Simulation summary

According to PBEsol ΔSCF on r2SCAN+rVV10 geometries, a surface Co atom (bonded to 9 Co, and to N of the adsorbate; level with the adsorbate-free surface's top heavy atom; one of 2 alike) beside reacted NF3 (split into N (on Co) and 3 × F (on Co)) on bare Co(0001) (coverage 1.19 per nm²) (remark: its lab check passed, but had no case like this; other products may be lower; about the mean of a spin-split line) has a XPS chemical shift of Co 2p3/2 from the substrate component of 0.17 eV.